Q: What does HSE give for the C-Sc pair (C_{O}–Sc_{Zr}) in baddeleyite (ZrO2) (charge +1, spin 1, on the O site with 3 Zr at a mean 2.09 Å, about C1 symmetry, nucleus: O with 1 C at 1.31 Å, 1 Sc at 2.18 Å and 2 Zr at 2.22 to 2.86 Å, 1.31 Å from the atom with the most spin)?
A: The isotropic ¹⁷O HFCC is -12.8 MHz, the electron–nuclear dipolar coupling constant T for ¹⁷O (A∥ = A_iso + 2T) is 11.6 MHz, the nuclear quadrupole coupling constant of ¹⁷O is -5.56 MHz, the electric field gradient asymmetry parameter is 0.50, the net spin within the atom's Voronoi cell is 0.272 electrons and the s-projected spin magnetization within the atom's PAW sphere is 0.004 electrons.

Task: estimate the HSE result for the Ca-F pair (Ca_{Y}–F_{O}) in cubic Y2O3 (#206) (charge +1, spin 1/2, on the Y site with 6 O at a mean 2.28 Å, about C1 symmetry, nucleus: O with 3 Y at 2.31 to 2.55 Å and 1 Ca at 2.48 Å, with the most spin).
Answer: p-projected spin magnetization within the atom's PAW sphere 0.631 electrons

Task: estimate the binary-encounter-Bethe (BEB) theory on G0W0 levels//ωB97X-D3(BJ) result for gaseous Zn(OiPr) (name: isopropoxozinc) (remark: not checked against measurements).
Answer: electron energy at which the ionization cross section peaks 81 eV

Task: estimate the LAK on r2SCAN geometries result for a Ga atom (neighbours O at 1.82, 1.85 and 1.90 Å; H at 1.64 Å; nearest metal Ga at 3.03 Å; 1.64 Å from the defect) at an O vacancy holding one H (charge -1; as H on metal; the missing O was bonded to 1 Ga and 2 Zn; nearest metals Ga at 1.8 Å, Zn at 1.9 Å, Zn at 2.5 Å, Ga at 2.9 Å and Zn at 3.4 Å) in amorphous In-Ga-Zn oxide (In:Ga:Zn = 1:3:6) (remark: such values missed their lab check; a learned potential made the glass; it may ionize in a larger cell; metals trap two of the electrons, and in HSE06 such forms are almost never as stable as charge +1).
Answer: C_Q(⁷¹Ga) 16.1 MHz and quadrupolar asymmetry parameter ηQ 0.56